First-principles data

O(P) in InAlP2 [P-4m2] was studied in HSE06, where its nearest-neighbor O-Al distance (charge state +1) equals 1.79 Å, its off-center distance of the O dopant, charge state +1 equals 0.53 Å, its nearest-neighbor O-Al distance (charge state -1) equals 1.76 Å and its off-center distance of the O dopant, charge state -1 equals 0.96 Å.